{"formula": "Ti₂MoCu₃", "sg": "P3m1", "case": "at 15 GPa", "xc": "PBE", "density of states within about 0.2 eV of the Fermi energy [states/eV per atom]": 0.886}
{"formula": "In₄SeS₃", "sg": "P1", "case": "+1.5% biaxial strain parallel to (001)", "xc": "r²SCAN+D3(BJ)", "first-shell Se bond distance (max.) [Å]": 2.692, "lattice strain Δd/d0 of the (001) planes [%]": -0.501}
{"formula": "SrCr₂P₂O₁₀", "sg": "Fddd", "xc": "PBE+U", "lattice parameter along the a axis [Å]": 7.317, "b lattice parameter [Å]": 11.84, "unit-cell edge length c [Å]": 16.11}
{"formula": "GeSi5C5Sn", "sg": "P3m1", "case": "-1% biaxial strain in the (0001) plane", "xc": "revTPSS", "density of states within about 0.4 eV of the Fermi energy [states/eV per atom]": 0.130}
{"formula": "SrNiMn2O6", "sg": "C2/m", "xc": "PBE+U", "lattice parameter along the a axis [Å]": 20.46, "b lattice parameter [Å]": 3.888, "unit-cell edge length c [Å]": 5.679, "β angle of the conventional unit cell [°]": 96.70}
{"formula": "NaLiTaNbO₆", "sg": "R3", "case": "+1% [11̄00] uniaxial strain, lateral dimensions fixed", "xc": "PBE", "effective mass of electrons [m₀]": 1.21}
{"formula": "cubic HfO₂", "xc": "rSCAN", "calculated bandgap energy [eV]": 4.35, "measured": "HfO2 (phase not stated): band gap = 5.8 eV"}
{"formula": "Cr4CN3", "sg": "Pm-3m", "xc": "PBEsol", "remark": "not the ground state", "volume [Å3/atom]": 8.3}
{"formula": "KNa₂CrO₃", "sg": "P4₂/mnm", "xc": "PBE+U", "formation enthalpy [eV per atom]": -1.68}
{"formula": "NiCu₂Zn", "sg": "P4/mmm", "case": "-0.8% strain applied along the [110] axis", "xc": "PBE", "mean transverse normal strain [%]": 0.236}
{"formula": "PdS₂", "sg": "P3̄m1", "xc": "PET-MAD-S 1.6 (machine-learned potential)", "remark": "doubtful: it includes the strain energy of another functional's geometry", "energy relative to the Pbca phase [meV per atom]": 134.7}
{"formula": "In₂GaAlAs₄", "sg": "P3m1", "xc": "GFN1-xTB (tight binding)", "volume [Å3/atom]": 24.7}
{"formula": "Hf₃Zr₂S₁₀", "sg": "C2/m", "case": "+2% strain applied along the [010] axis", "xc": "PBE+D3(BJ)", "first-shell Zr bond distance (max.) [Å]": 2.567, "mean transverse normal strain [%]": -0.361}
{"formula": "MgZnO2", "sg": "R-3m", "case": "-3% uniaxial strain along [0001]", "xc": "AM05", "calculated bandgap energy [eV]": 2.66, "measured": "Mg0.5Zn0.5O (alloy): band gap = 4.5 eV (film, metastable solid solution)"}
{"formula": "MoN", "sg": "P6₃/mmc", "case": "-0.8% biaxial strain parallel to (0001)", "xc": "PBEsol", "lowest optical phonon frequency at Γ (imaginary shown as negative) [1/cm]": 117.7}
{"formula": "ScSbSe₂Te", "sg": "R3m", "xc": "PBE+D3(BJ)", "remark": "without LO-TO splitting", "highest phonon wavenumber at q = 0 (without LO–TO splitting) [1/cm]": 257}